Computed values

solid MgCl2 [R-3m], etch reaction MgCl2(s) + 2 CNCH3(g) → MgCl2(CNCH3)2(g)
functional: RPBE//r²SCAN+rVV10
remark: only r2SCAN+rVV10 has a lab check's verdict
overall reaction energy per removed atom: 0.02 eV

fluorinated (-111) surface of monoclinic ZrO2 with 18.0 F atoms per nm², reaction Zr* + 4 F* + Htfac(g) → Zr vacancy + ZrF3(tfac)(g) + HF(g) (tfac = trifluoroacetylacetonate) at a top Zr atom (originally bonded to 6 F; already out on the surface, 6.4 Å from its lattice site), on a reconstructed surface, cell area 1.33 nm²
functional: rev-vdW-DF2//r²SCAN+rVV10
remark: r2SCAN+rVV10 missed its lab check on which materials etch; the surface has many rebuilt forms, and lower ones may exist; the surface is metastable, as it has a lower form
overall reaction energy per removed atom: 2.00 eV

HfF4(100) with one added HfF4 unit, reaction Hf* + 4 F* + 2 Si(CH3)3(OCH3)(g) → HfF2(OCH3)2(g) + 2 SiF(CH3)3(g) at the added Hf atom (originally bonded to 6 F), 1.52 nm² cell
functional: HSE06-D3(BJ)//r²SCAN+rVV10
remark: r2SCAN+rVV10 missed its lab check on which materials etch
overall reaction energy per removed atom: 1.39 eV

solid InF3 [R-3c], etch reaction InF3(s) + 2 N2H4(g) → InF3(N2H4)2(g)
functional: ωB97M-V//r²SCAN+rVV10
remark: only r2SCAN+rVV10 has a lab check's verdict
overall reaction energy per removed atom: 0.69 eV

bixbyite-structure Y2O3(111) fluorinated to 3.1 F per nm², reaction Y* + 3 F* + 2 CH3OH(g) → Y vacancy + YF(OCH3)2(g) + 2 HF(g) at a top Y atom (originally bonded to 3 O and 3 F), A = 1.94 nm² per surface cell
functional: ωB97M-V//r²SCAN+rVV10
remark: r2SCAN+rVV10 missed its lab check on which materials etch
overall reaction energy per removed atom: 10.13 eV

solid ScF3 [Pm-3m], etch reaction ScF3(s) + CH3COOH(g) → ScF2(CH3COO)(g) + HF(g)
functional: HSE06-D3(BJ)//r²SCAN+rVV10
remark: only r2SCAN+rVV10 has a lab check's verdict
overall reaction energy per removed atom: 3.22 eV

solid PbF2 [Fm-3m], etch reaction PbF2(s) + pyridine(g) → PbF2(py)(g) (py = pyridine)
functional: rev-vdW-DF2//r²SCAN+rVV10
remark: only r2SCAN+rVV10 has a lab check's verdict
overall reaction energy per removed atom: 1.39 eV

α-AlF3(01-12) at the hexacoordinated surface site, reaction Al* + 3 F* + 3 Hhfac(g) → Al vacancy + Al(hfac)3(g) + 3 HF(g) at a top Al atom (originally bonded to 6 F), A = 1.92 nm² per surface cell
functional: r²SCAN+rVV10
remark: this method missed its lab check on which materials etch
overall reaction energy per removed atom: 4.21 eV

a-ZrF4, reaction Zr* + 4 F* + 2 Si(CH3)3(OCH3)(g) → Zr vacancy + ZrF2(OCH3)2(g) + 2 SiF(CH3)3(g) at a top Zr atom (originally bonded to 6 F), A = 1.39 nm² per surface cell
functional: rev-vdW-DF2//r²SCAN+rVV10
remark: r2SCAN+rVV10 missed its lab check on which materials etch; one site of one small amorphous model
overall reaction energy per removed atom: 2.15 eV

solid LaF3 [P-3c1], etch reaction LaF3(s) + 3 Hdmae(g) → La(dmae)3(g) + 3 HF(g) (dmae = 2-dimethylaminoethoxide)
functional: ωB97M-V//r²SCAN+rVV10
remark: only r2SCAN+rVV10 has a lab check's verdict
overall reaction energy per removed atom: 5.21 eV

solid SnF4 [I4/mmm], etch reaction SnF4(s) + 3 NH3(g) → SnF(NH2)3(g) + 3 HF(g)
functional: rev-vdW-DF2//r²SCAN+rVV10
remark: only r2SCAN+rVV10 has a lab check's verdict
overall reaction energy per removed atom: 2.78 eV

fluorinated anatase TiO2(101), with 10.3 F per nm², reaction Ti* + 4 F* + 3 Ga(NMe2)3(g) → Ti vacancy + TiF(NMe2)3(g) + 3 GaF(NMe2)2(g) at a top Ti atom (originally bonded to 4 O and 2 F), 1.16 nm² cell
functional: RPBE//r²SCAN+rVV10
remark: r2SCAN+rVV10 missed its lab check on which materials etch
overall reaction energy per removed atom: 1.64 eV